{"compound": "Cs1 Cu3 S3", "space_group": "P6̄2m", "method": "DFT (PBE)", "total magnetic moment per atom [Bohr magnetons per atom]": 0.00}
{"compound": "KSrGaH6", "space_group": "F-43m", "method": "hybrid DFT (HSE06)", "computed bandgap [eV]": 2.71}
{"compound": "Be1 Si1 Ta2", "space_group": "Amm2", "method": "DFT (PBEsol)", "ΔE_f [eV/atom]": -0.57}
{"compound": "alpha-P₄S₄", "method": "r2SCAN+rVV10 with independent particles and HSE06's gap, at long wavelengths", "long-wavelength birefringence in the independent-particle approximation": 0.044, "n(0) (IPA)": 2.47}
{"compound": "Re1 Se6 Ta2", "space_group": "Cm", "method": "DFT (PBE)", "ΔE_f [eV/atom]": -0.71}
{"compound": "Ca1 Li4 Sn4 Te7", "space_group": "P2₁/m", "method": "DFT (r2SCAN)", "ΔE_f [eV/atom]": -0.79}
{"compound": "I1 Nb1 O2", "space_group": "Pnma", "method": "a symmetry test for polarity (on r2SCAN+rVV10's structure)", "intrinsic coercive field [MV/cm]": 0.0}
{"compound": "Ga2 Li1 Mg2", "space_group": "P4/m", "system": "wavelength: 250, thickness: 10", "method": "PBEsol, from the optical spectrum", "Drude plasma energy ħω_p [eV]": 6.38}